PBEsol run on KBa2TaO5 (Immm, #71) finished: bulk modulus = 90 GPa
PET-OMat-S (machine-learned potential) run on Sn4GeSi3 (Pmm2, #25) finished: bulk modulus = 50 GPa
MS-B86bl run on Zr2As2TeSe (Imm2, #44) finished: density of states within about 0.4 eV of the Fermi level = 0.179 states/eV per atom
r2SCAN run on ZrMo2SiC4 (P3m1, #156) finished: volume = 12.9 Å³/atom